{"formula": "indium on the silicon site near the interface of a-SiO2 on a-InGaZnO4", "case": "5.8 Å into the amorphous SiO2 from interface 2, at a site bonded to 4 O", "xc": "TASK", "remark": "one site in one model; involves a charge at which the stack's own anions bond to each other; not converged with the cell's size; the same calculation in HSE06 missed its lab check", "transition level above valence band of amorphous InGaZnO4 (+2/+1) [eV]": 0.16, "transition level above valence band of amorphous InGaZnO4 (+1/-1) [eV]": 0.48}